r²SCAN+rVV10 run on TaSn2O6 (space group Cmmm) finished: net magnetic moment μ = 0.00 μB per atom
r²SCAN+rVV10 run on BiInCdTe (space group P2/m) finished: net magnetic moment μ = 0.00 μB per atom
vdW-DF3-opt2 run on diantimony tritelluride (space group P-3m1) finished: net magnetic moment μ = 0.00 μB per atom
r²SCAN+U+rVV10 run on PdMnF4 (space group R-3) finished: net magnetic moment μ = 0.00 μB per atom
r²SCAN+U run on cupric molybdate (space group Cmcm) finished: net magnetic moment μ = 0.00 μB per atom
DFT (r2SCAN) run on ScAgS2 (space group P3m1) finished: net magnetic moment μ = 0.00 μB per atom
DFT (r2SCAN) run on Ga3MoZr (space group P-1) finished: net magnetic moment μ = 0.00 μB per atom
r²SCAN+rVV10 run on VRhS4 (space group P1) (remark: the magnetic order is undecided) finished: net magnetic moment μ = 0.17 μB per atom
DFT (r2SCAN) run on Mg2NiTi5N8 (space group R-3m) finished: net magnetic moment μ = 0.00 μB per atom
DFT (r2SCAN) run on FeMn4W (space group Cmmm) finished: net magnetic moment μ = 0.43 μB per atom
DFT (r2SCAN) run on Ca5CAs2 (space group Pbam) finished: net magnetic moment μ = 0.00 μB per atom
r²SCAN+rVV10 run on Y2PtSe4 (space group P21/m) finished: net magnetic moment μ = 0.00 μB per atom